Simulation summary

Within CCSD(T)//ωB97X-D3(BJ), the gas-phase dissociative electron attachment e⁻ + PO(OMe)2 → PO(OMe) + OCH3⁻ (remark: not checked against measurements) is found to have an E_th (thermochemical, 0 K) of 0.32 eV.
the gas-phase dissociative electron attachment e⁻ + TiCl2Br2 → TiClBr2⁻ + Cl was studied in CCSD(T)//ωB97X-D3(BJ) (remark: not checked against measurements; a large triples correction), where its E_th (thermochemical, 0 K) equals 1.86 eV.
Within r²SCAN-D4//ωB97X-D3(BJ), the gas-phase dissociative electron attachment e⁻ + IrCp(CO)(SMe2) → IrCp(SMe2)⁻ + CO (remark: not checked against measurements) is found to have an E_th (thermochemical, 0 K) of 2.48 eV.
the gas-phase reaction e + WCl(OH) → OH⁺ + WCl + 2e was studied in r²SCAN-D4//ωB97X-D3(BJ) (remark: not checked against measurements; a ground state's spin is unsure), where its E_th (thermochemical, 0 K) equals 17.64 eV.
Within CCSD(T)//ωB97X-D3(BJ), the dissociative attachment of a free electron to MoCl(OH) (gas phase, products Mo(OH)⁻ and Cl) (remark: not checked against measurements) is found to have an E_th (thermochemical, 0 K) of 3.43 eV.
the dissociative attachment of a free electron to RhF(CO)2 (gas phase, products Rh(CO)2⁻ and F) was studied in B2GP-PLYP-D3(BJ)//ωB97X-D3(BJ) (remark: not checked against measurements), where its E_th (thermochemical, 0 K) equals 1.81 eV.
Within ωB97M-V//ωB97X-D3(BJ), the gas-phase dissociative electron attachment e⁻ + Sn(SiMe3)Cl3 → SnCl3⁻ + SiMe3 (remark: not checked against measurements) is found to have an E_th (thermochemical, 0 K) of -0.90 eV.
the H⁻ + GeH(SiH3)⁺ (rearranged) ion-pair channel of gas-phase GeH2(SiH3) under electron impact was studied in CCSD(T)//ωB97X-D3(BJ) (remark: not checked against measurements), where its E_th (thermochemical, 0 K) equals 9.93 eV.
F-atom loss on electron ionization of gaseous ClF3 (products: ClF2⁺ + F + 2 e⁻) was studied in B2GP-PLYP-D3(BJ)//ωB97X-D3(BJ) (remark: not checked against measurements), where its E_th (thermochemical, 0 K) equals 12.72 eV.
the gas-phase dissociative electron attachment e⁻ + C6H5F → C6H4F (SMILES Fc1[c]cccc1) + H⁻ (parent molecule: fluorobenzene) was studied in ωB97M-V//ωB97X-D3(BJ) (remark: not checked against measurements), where its E_th (thermochemical, 0 K) equals 4.18 eV.
the gas-phase dissociative ionization e⁻ + N2O → NO⁺ + N + 2 e⁻ (parent molecule: nitrous oxide) was studied in PBE0-D3(BJ)//ωB97X-D3(BJ), where its E_th (thermochemical, 0 K) equals 14.69 eV.
the gas-phase ion-pair formation e⁻ + pyridazine → C4H3N2⁺ (SMILES [c]1ccnnc1) + H⁻ + e⁻ was studied in ωB97M-V//ωB97X-D3(BJ) (remark: not checked against measurements; spin-contaminated), where its E_th (thermochemical, 0 K) equals 12.53 eV.